Calculated properties

* CoNi2Cu5 [R3m], (11-20) surface, 6.2 Å film: DFT-r2SCAN calculated band-gap energy 0.00 eV
* Al$_2$Cu$_4$TiSc [I4$_1$/amd, no. 141]: DFT-HSE06 calculated band-gap energy 0.00 eV
* Pd$_5$Ir (11$\bar{2}$0) [P$\bar{6}$m2, no. 187], 4.1 Å film: r2SCAN+SOC calculated band-gap energy 0.00 eV
* GaNi$_4$Sr$_2$Ge [P2$_1$/m, no. 11]: DFT-r2SCAN calculated band-gap energy 0.00 eV
* BaCoTaO5 [C2/c], (010) surface, 9.5 Å film: vdW-DF-C09 calculated band-gap energy 0.17 eV
* PdPt2Sb2 [R-3m]: HSEsol calculated band-gap energy 0.00 eV
* Ta3W2Mo2 [Fmmm]: DFT-HSE06 calculated band-gap energy 0.00 eV
* VNICl3 [P-1], sheet, 2 layers: HSE06+D3 calculated band-gap energy 2.45 eV